DFT results

hexagonal MgIn2 (space group #189) by r²SCAN -> energy of formation 0.0 eV/atom
tetragonal TaAuAl (space group #129) by r2SCAN+SOC -> volume 17 Å³/atom
Sc2Si3 (space group Fdd2), Zr substituting for Sc, 1 in 12 by r²SCAN -> lattice constant a 9.021 Å, lattice constant b 13.71 Å, lattice constant c 5.333 Å, mean distance from the doped site to its 9 nearest neighbours 2.857 Å, change in volume per atom -0.125 %
clinopyroxene NaScGe2O6, (001) surface, 5.3 Å slab by GGA-PBEsol -> ionization energy 6.2 eV